Computed values

Task: estimate the rev-vdW-DF2 result for the decomposition of surface-bound N2H4 to surface-bound NH2NH and H on Ru(0001) with 5.9 coadsorbed CH3 per nm² (slab cell with a surface area of 1.02 nm²).
Answer: transition-state N–H bond length for the bond being broken 1.46 Å, ν‡ (magnitude of the imaginary frequency, fixed slab) 1242 cm⁻¹, transition-state net Bader charge of the adsorbate -0.19 e and ZPE correction to E_a,fwd -0.25 eV

Q: What does rev-vdW-DF2 give for the reaction NH3* → NH2* + H* on Ir(211) precovered with 1.6 acac per nm² (1.82 nm² cell, acac: acetylacetonate) (remark: this method missed its lab check on clean surfaces' barriers; the layer has a lower arrangement that the search missed; counts from the reactant's rearranged layer; the search may have missed a lower arrangement of the layer; the clean surface's cell may differ in width)?
A: The coverage-induced shift of the transition-state energy from its clean-surface value, both relative to the gas phase is 0.23 eV.

Task: estimate the HSE06 on r2SCAN geometries result for an In atom (with a share of the trapped electrons; neighbours O at 2.16, 2.17, 2.25, 2.26 and 2.61 Å; nearest metal Zn at 2.62 Å; 2.06 Å from the defect) at an O vacancy (charge 0; the missing O was bonded to 2 In and 1 Zn; nearest metals Zn at 1.3 Å, In at 2.1 Å, In at 2.2 Å, Ga at 2.9 Å and Ga at 3.0 Å) in amorphous In-Ga-Zn oxide (In:Ga:Zn = 2:1:3) (remark: such values missed their lab check, which had only other elements; a learned potential made the glass).
Answer: ¹¹⁵In NQCC (C_Q) 277 MHz and η_Q 0.74

Task: estimate the HSE06 on r2SCAN geometries result for an O atom (bonded to 1 In, 1 Ga and 1 Zn; 2.78 Å from the defect) at an O vacancy holding two H (charge +2; as one H on metal and a hydroxyl; the missing O was bonded to 2 Ga and 1 Zn; nearest metals Ga at 1.6 Å, Zn at 2.7 Å, Ga at 2.8 Å, Ga at 2.8 Å and Ga at 3.1 Å) in a-In–Ga–Zn–O with cation ratio In:Ga:Zn = 1:2:1 (remark: such values missed their lab check; a learned potential made the glass).
Answer: electric quadrupole coupling constant C_Q of the O-17 nucleus 3.66 MHz

Q: What does rev-vdW-DF2 give for SiH3 adsorbed on a silicon-terminated C54 TiSi2(111) surface already carrying 10.3 CH3 per square nanometer (slab cell with a surface area of 1.36 nm²) (remark: the surface itself rearranges; the layer has a lower arrangement that the search missed; may include a further rebuilding of the surface)?
A: The shortest silicon-silicon bond from adsorbate to surface is 2.34 Å, the d(Si_ads–Ti_surf), shortest is 2.68 Å, the d(H_ads–Ti_surf), shortest is 1.90 Å and the d_max(Si-H) within the adsorbate is 1.56 Å.

Q: What does HSE06 on r2SCAN geometries give for InP (F-43m) with N on 3.12% of the P sites (6.1×10²⁰ cm⁻³) (periodic array of neutral dopants, at the undoped r2SCAN+rVV10 lattice, no spin-orbit coupling) (remark: not checked against measurements)?
A: The zone-folding-corrected conduction-band group velocity relative to the undoped band's, at the Fermi level that one electron per dopant would give is 0.91, the unfolded CB spectral weight at E_F assuming 1 e⁻ per dopant is 91 %, the proportion of conduction-band wavefunction weight on N sites at E_F assuming one electron per dopant is 1.6 % and the contribution of the replaced host atom to the conduction band before doping, at the Fermi level for one electron per dopant is 1.2 %.

Task: estimate the HISS result for Ge on Cd's site in zinc-blende CdTe in F-43m (net spin 0 μB at charge +2 and 1 μB at charge +1) (remark: such values missed their lab check).
Answer: lattice relaxation energy in charge state +2, starting from the relaxed structure of charge state +1 0.42 eV, electron–phonon coupling strength (Huang–Rhys factor) in charge state +2, from the geometry of charge state +1 28, effective mode energy in charge state +2, one-dimensional +2/+1 configuration coordinate 14 meV, lattice relaxation energy in charge state +1, starting from the relaxed structure of charge state +2 0.44 eV, electron–phonon coupling strength (Huang–Rhys factor) in charge state +1, from the geometry of charge state +2 32 and effective mode energy in charge state +1, one-dimensional +2/+1 configuration coordinate 14 meV

Q: What does DFT (r2SCAN) give for Ru at the Σ17 (410) symmetric tilt grain boundary about [001] in fcc Cu (segregant areal density 1.26 nm^-2) (remark: this method missed its lab check)?
A: The minimum segregation energy over all sites, relative to the most stable bulk Cu site (negative if bound) is -0.29 eV.

Task: estimate the DFT (r2SCAN) result for a Ga atom (neighbours O at 1.83, 1.85, 1.87 and 1.90 Å; nearest metal In at 3.11 Å; 2.25 Å from the defect) at interstitial H (charge +1; as a hydroxyl; nearest metals Ga at 2.2 Å, Ga at 2.4 Å, Zn at 2.5 Å, In at 3.0 Å and In at 3.0 Å) in a-In–Ga–Zn–O with cation ratio In:Ga:Zn = 3:2:1 (remark: not checked against measurements; a learned potential made the glass; without the cell's charged background, about 0.2 eV higher per unit of positive charge; with the core hole its sign may differ).
Answer: Ga 1s binding energy shift in the initial-state approximation, relative to the Ga mean in the pristine film 0.61 eV and initial-state gallium 1s core-electron binding energy minus that of the same atom without the defect 0.40 eV

Task: estimate the hybrid DFT (HSE06) result for F_i defect in amorphous In-Ga-Zn oxide, cation ratio In:Ga:Zn = 1:1:2 (site where it relaxes to a fluoride ion in the -1 charge state, F coordinated to Ga (1.91 Å) and In (2.22 Å), Fermi level at the CBM, relative to ½F2) (remark: a learned potential made the glass; not checked against measurements; one site in one model; includes a lasting rearrangement of the glass).
Answer: formation energy of the defect in the -1 charge state -3.23 eV

Task: estimate the HSE06 ΔSCF on r2SCAN geometries result for Hg on In's site in zinc-blende InP in F-43m (charge -1, atom: P with 3 In at 2.53 Å and 1 Hg at 2.54 Å, 2.5 Å from the defect) (remark: such values missed their lab check, which had only other elements; one k-point can split like atoms by about 0.3 eV).
Answer: P 2p core-level shift relative to the perfect crystal -0.46 eV

Task: estimate the r2SCAN with semicore states result for a Ga atom (bonded to 4 O at 1.82 to 1.88 Å) (the higher in coupling of 2 such) in amorphous indium-gallium oxide (1:2 In:Ga) (sample 5, generated by quenching, no defect introduced) (remark: such values missed their lab check; a learned potential made the glass; the sign means little, as η is near 1).
Answer: gallium-71 quadrupolar coupling C_Q -8.4 MHz

Task: estimate the HSE06-D3(BJ)//r2SCAN+rVV10 with a ωB97M-V cluster correction result for the etch step (*Ge)(*GeH)2GeCl + HF(g) → (*Ge)(*GeH)GeClF + *GeH2 (HF breaking the Ge-Ge chain bond) on (110)-oriented germanium in which every top surface atom carries one H atom (A_cell = 1.36 nm²) (remark: not checked against measurements).
Answer: adsorption energy of the pre-reaction complex (negative if exothermic) -0.27 eV and energy of reaction (infinitely separated reactants to product) 0.96 eV

Task: estimate the ωB97M-V/SMD//B3LYP-D4 result for the aqueous etch step in which OH⁻ breaks the Si-N bond of SiF2-NH in silicon nitride modeled as the ring cluster SiF2NH(SiH2NH) (microsolvated by 3 extra waters, 1 mol/L etchant, associative route) (remark: this method missed its lab check; the change with temperature is unreliable; ωB97M-V's Si-N barriers are far below those from measured etch rates).
Answer: Δ‡G at 80 °C (greatest increase from the reactants or any preceding local minimum) 47.0 kJ/mol and log10(k_Eyring/s⁻¹) per bond at 80 °C with 1 mol/L etchant 5.9

Task: estimate the HSE06 on r2SCAN geometries result for an O atom (bonded to 2 Ga and 1 Zn; 2.72 Å from the defect) at an O vacancy holding two H (charge +2; as one H on metal and a hydroxyl; the missing O was bonded to 3 Ga; nearest metals Ga at 1.5 Å, Zn at 2.9 Å, Ga at 3.0 Å, Ga at 3.0 Å and Ga at 3.0 Å) in amorphous In-Ga-Zn oxide (In:Ga:Zn = 1:4:1) (remark: such values missed their lab check; a learned potential made the glass; includes a lasting rearrangement of the glass).
Answer: electric quadrupole coupling constant C_Q of the O-17 nucleus 4.90 MHz

Q: What does DD-PBE0 on HSE06 geometries give for Al on Si's site next to Si on Hf's site in HfSiO4 in I41/amd (charge 0, spin 1/2, about C1 symmetry, nucleus: O with 1 Si at 1.64 Å and 1 Hf at 2.12 Å, 2.18 Å from the atom with the most spin) (remark: a lower, rearranged state exists)?
A: The isotropic ¹⁷O hyperfine constant A_iso is -90.5 MHz, the ¹⁷O anisotropic hfi parameter (A∥ − a)/2 is -71.8 MHz, the ¹⁷O nuclear quadrupole coupling e²Qq/h is 6.90 MHz and the net unpaired spin inside the atomic Voronoi polyhedron is 0.435 electrons.

Q: What does HSE06 ΔSCF on r2SCAN+rVV10 geometries give for a C atom (bonded to 2 H, N and C; C-N 1.49 Å, C-C 1.52 Å) of intact adsorbed Hf(NEtMe)4 on SiO2(101) (α-cristobalite, 4.9 F nm⁻²) (coverage 0.61 × 10¹⁴ cm⁻²) (remark: its lab check passed, but had no case like this)?
A: The E_B(C 1s) (adsorbate-free surface E_vac = 0, calibrated to one experimental line) is 291.95 eV.

Q: What does PBE0-D3(BJ)/SMD//B3LYP-D4 give for the aqueous cleavage of the Si-N bond of Si(NH2)2F-NHSiH3 (a cluster model of silicon nitride) by water (helped by H2SO4) (3 further explicit waters, etchant at 1 mol/L, its parts already together, associative path) (remark: this method missed its lab check)?
A: The Gibbs free energy of association of the separated reactants into the reactant complex at 25 °C is -9.9 kJ/mol and the Gibbs free energy of the first transition state (Si-O bond formation) relative to the separated reactants at 25 °C is 0.0 kJ/mol.

Task: estimate the HSE06-D3(BJ)//r2SCAN+rVV10 result for the etch step (*Si)Si(OH)3 + HF(g) → *SiH + SiF(OH)3(g) (HF breaking the last Si-Si back bond; once the site has reacted with 2 H2O) on (110)-oriented silicon in which every top surface atom carries one H atom (A_cell = 1.25 nm²) (remark: not checked against measurements; may include the relief of strain in an etched pit).
Answer: E(separated products) − E(separated reactants) -2.64 eV, ΔE (separated reactants → adsorbed products) -2.97 eV and E_des of the gaseous product 0.33 eV

Task: estimate the HSE06+D3(BJ) result for an interstitial O defect in the near-interface region of an amorphous HfO2/monolayer MoS2 stack (0.1 Å into the monolayer MoS2 from interface 1, bonded to 1 S at charge 0, bonded to 1 H + 1 Hf at charge -2) (remark: one site in one model; a metastable level; the defect moves or rebonds away from this site; this method missed its lab check; includes rebonding).
Answer: mass-weighted displacement ΔQ between charge states -1 and -2 9.4 amu^½ Å

Task: estimate the rev-vdW-DF2 result for an ordered monolayer of the carboxylic acid C3H6O2 (R-COOH → RCOO* + ½ H2, R = ethyl) on bare Al(111) (4.15 molecules per nm², 2 per cell) (remark: this kind of calculation missed its lab check; such changes were mostly too negative; a thicker slab binds a little more weakly).
Answer: coating-induced work function change -1.62 eV

Q: What does DFT (r2SCAN) give for a magnesium-on-gallium substitution next to an iron-on-gallium substitution in wurtzite gallium nitride in P6_3mc (charge -1, Cs symmetry, local vibrational mode: the highest of 3, in a phonon gap)?
A: The proportion of the vibrational mode's kinetic energy localised on the magnesium of the defect is 0.40, the mode kinetic energy fraction on the top contributor of 5 nearby Ga atoms is 0.09, the mode kinetic energy fraction on the 2nd-largest contributor of 5 nearby Ga atoms is 0.08, the fraction of the mode's kinetic energy on a nearby Ga atom (3rd largest contribution among 5 such atoms) is 0.07, the fraction of the mode's kinetic energy on an N atom 2.03 Å from the defect's Mg (larger fraction of 2 such atoms) is 0.04 and the modal KE fraction (nearby Ga, 4th highest value of 5) is 0.03.

Task: estimate the DFT (r2SCAN) result for GaP (F-43m) with 6.25% of the Ga atoms replaced by Sn (1.5×10²¹ cm⁻³) (periodic charge-neutral doping, pristine r2SCAN lattice constants, SOC not included) (remark: not checked against measurements).
Answer: conduction valley offset ΔE_L from the band edge (undoped host) 0.186 eV, L-valley energy shift with respect to the CB edge due to doping 0.013 eV, energy separation of the Γ valley from the lowest conduction band minimum in the undoped crystal 0.485 eV and change with doping in the energy of the zone-centre valley relative to the conduction band edge 0.009 eV

Task: estimate the r2SCAN+rVV10 result for antipolar orthorhombic (Pbca) HfO2 with La on 6.25% of the cation sites and compensating vacancies on 1.56% of the O sites (clamped to the polar phase's (111) plane at +3% biaxial strain, in its own lowest orientation, one quasi-random Hf30La2O63 cell) (remark: not checked against measurements).
Answer: ΔE vs. polar Pca21 film -14.0 meV per formula unit

Q: What does r2SCAN+rVV10 on r2SCAN geometries give for W_i in a-SiCN:H ([H] = 39 at.%) (E_F = E_CBM − E_g/2) (remark: not checked against measurements; the glass is a bond-switching model; no lower charge was tried)?
A: The equilibrium charge state is 0.00 e.

Q: What does DFT (r2SCAN) give for a Zn atom (bonded to 4 O; 3.56 Å from the defect) at an O vacancy with one H 3.4 Å away (charge -1; as H on metal; the missing O was bonded to 1 Ga and 2 Zn; the metals nearest to the vacant site are Zn at 1.6 Å, Zn at 1.7 Å, Zn at 2.1 Å, Zn at 2.2 Å and Zn at 3.3 Å) in a-In–Ga–Zn–O with cation ratio In:Ga:Zn = 1:1:4 (remark: such values missed their lab check; a learned potential made the glass; it may ionize in a larger cell; metals trap two of the electrons, and in HSE06 such forms are almost never as stable as charge +1; includes a lasting rearrangement of the glass)?
A: The ⁶⁷Zn quadrupolar coupling constant C_Q is 13.9 MHz and the η_Q is 0.73.

Task: estimate the hybrid DFT (HSE06) result for an interstitial hydrogen atom next to a carbon-on-oxygen substitution in ferroelectric orthorhombic hafnium oxide (charge 0, spin 1/2, on the O site with 3 Hf at a mean 2.10 Å, about C1 symmetry, nucleus: H with 1 C at 1.10 Å and 3 Hf at 2.41 to 2.55 Å, part of the defect, 1.1 Å from the atom with the most spin) (remark: this charge is never the stable one; the electron may be partly the host's own).
Answer: ¹H HFC A_xx (principal value of smallest magnitude) 13.0 MHz, median-magnitude eigenvalue of A(¹H) -18.4 MHz and ¹H A-tensor principal component of greatest magnitude -50.4 MHz

Task: estimate the hybrid DFT (HSE06) result for interstitial C near the SiO2/4H-SiC interfaces on both polar faces (model 3) (4.9 Å into the amorphous SiO2 from interface 1, the Si face, (0001), of 4H-SiC against SiO2, bonded to 1 O + 1 Si at charge +2, bonded to 1 O + 2 Si at charge -1, Fermi level at the VBM of 4H-SiC, against graphite) (remark: one site in one model; includes a wider rearrangement of the stack; the defect moves or rebonds away from this site; not converged with the cell's size; its depth differs with its charge; not checked against measurements).
Answer: formation energy, charge state +2 4.13 eV

Q: What does DFT (r2SCAN) give for O_i point defect near the interface of a-HfO2 on a-InGaZnO4 (distance to interface 2 = 5.5 Å, in a-HfO2, local coordination 2 Hf + 1 O at q = +2, 3 Hf at q = -2) (remark: one site in one model; shallow levels aren't counted; the defect moves or rebonds away from this site)?
A: The most stable defect charge state with the Fermi energy at the amorphous InGaZnO4 valence-band edge is 2 e and the stable charge state with the Fermi level at the conduction band minimum of a-InGaZnO4 is -2 e.

Q: What does r2SCAN+rVV10 on rescaled r2SCAN geometries give for O trapped at a vacancy of Si in MoSi2 in I4/mmm (O next to 2 Si and 1 Mo, including the vacancy's formation, O taken from H2O with release of H2, removed Si referred to the pure element) (remark: not checked against measurements; vacancy energies converge slowly with the cell's size in this crystal)?
A: The solution energy without ZPE correction is 3.94 eV and the dissolution energy with r2SCAN zero-point correction is 3.72 eV.

Task: estimate the r2SCAN-D4//ωB97X-D3(BJ) result for electron-impact ionization of the gaseous pyridine adduct of Mo(CO)5 yielding the pyridine cation, neutral Mo(CO)5 and 2 electrons (py: pyridine) (remark: not checked against measurements).
Answer: thermochemical reaction threshold ΔE(0 K) 10.26 eV

Task: estimate the DFT (r2SCAN) result for a magnesium-on-aluminum substitution next to a gallium-on-aluminum substitution in wurtzite aluminum nitride in P6_3mc (defect charge of -1) (remark: such values missed their lab check, which had only other elements).
Answer: initial-state Al 2p core-level binding-energy shift relative to the perfect crystal, averaged over 4 atoms 2.7 Å from the defect center -0.65 eV, initial-state Al 2p core-level shift ΔE_B with respect to the perfect crystal for the atom at 3.8 Å from the defect centre -0.55 eV and initial-state Al 2p core-level binding-energy shift relative to the perfect crystal, averaged over 2 atoms 4.4 Å from the defect center -0.56 eV